Simulation summary

We ran HSE06 hybrid DFT on orthorhombic Ga2CuDy2O7 (Pnnm, no. 58) (remark: 4f levels left out) and found that its calculated VBM–CBM gap is 3.30 eV. When a (100)-oriented monoclinic uranyl selenite surface (P21/m, no. 11) is calculated with r2SCAN+D4, the valence band maximum below the vacuum level is 7.33 eV. When orthorhombic PtRhNaSi (Cmcm, no. 63) is calculated with r2SCAN meta-GGA, the E_f is -0.62 eV/atom. We ran r2SCAN meta-GGA on tetragonal gallium orthovanadate (P42/mmc, no. 131) and found that its E_f is -2.28 eV/atom. We ran r2SCAN meta-GGA on hexagonal MoTiGe4 (P6222, no. 180) and found that its atomic volume is 15.3 Å^3/atom. When monoclinic Ga11AgO12F12 (C2, no. 5) is calculated with HSE06 hybrid DFT, the calculated VBM–CBM gap is 2.58 eV. When BaB2S (P4/mmm) is calculated with r2SCAN+rVV10, the E_f is -1.24 eV/atom. When hexagonal Zr5BSb3 (P63/mcm, no. 193) is calculated with r2SCAN meta-GGA, the bulk modulus B0 is 125 GPa. We ran r2SCAN meta-GGA on a (001)-oriented orthorhombic ScAsO3 surface (Pnma, no. 62) and found that its valence band maximum below the vacuum level is 5.67 eV. We ran r2SCAN meta-GGA on tetragonal TiSr2GeO6 (P4/mmm, no. 123) and found that its magnetic moment per atom is 0.00 μ_B/atom. When trigonal Sn2Sr2Li2Te5 (P-3m1, no. 164) is calculated with evGW0, the calculated VBM–CBM gap is 1.47 eV. When a H interstitial defect (H_i) in kesterite-type copper zinc silicon selenide is calculated with the study of a defect (r2SCAN, against HSE06's band edges), the defect formation energy for a midgap Fermi level, minimized over the allowed atomic chemical potentials is 1.91 eV.